Computed values

Br5 In2 Li1 Mn1 (Cmc21); r²SCAN+U+rVV10 shifted to the HSE06 gap; computed absorption edge offset above Eg: 0.38 eV; photon energy at which the direct absorption coefficient reaches 10 μm⁻¹: 3.49 eV; α at 589 nm (direct transitions only): 0.00 per μm; ideal solar cell efficiency for a 0.5 μm thick absorber with direct absorption only: 7.4 %
CrRh3Zn2 (Cmmm); r2SCAN meta-GGA; ρ × λ (worst axis): 23.3 ×10⁻¹⁶ Ω m²
As1 Ru6 V5 (Immm); r2SCAN meta-GGA; principal component of the electric field gradient at the arsenic site: -2.85 ×10²¹ V/m²; EFG asymmetry (As): 0.70; magnitude of the As quadrupole coupling constant: 21.4 MHz; highest-frequency As NQR line: 11.6 MHz
F6 Hg1 Ni1 Sr1 (P-31c); r²SCAN+U; μ_0M_s: 0.17 T